Computed values

1. Al_Ga with an additional H near the a-SiO₂/a-InGaZnO₄ interface, model 2, 6.4 Å into the amorphous InGaZnO4 from interface 1: DFT-HSE06 (remark: one site in one model; shallow levels aren't counted) stable charge across the gap of amorphous InGaZnO4 1 e
2. Hf on Ga's site near the interface of amorphous Al2O3 on amorphous InGaZnO4, 3.8 Å into the amorphous InGaZnO4 from interface 1: TASK (remark: one site in one model; shallow levels aren't counted; includes a wider rearrangement of the stack) stable charge across the gap of amorphous InGaZnO4 1 e